{"formula": "Sc5CuSe6S2", "sg": "R3m", "case": "under biaxial strain of -1% in the (0001) plane", "xc": "N12-SX", "computed min. direct gap [eV]": 1.842}
{"formula": "AlGaSe2", "sg": "Cm", "xc": "r2SCAN0", "computed min. direct gap [eV]": 3.374}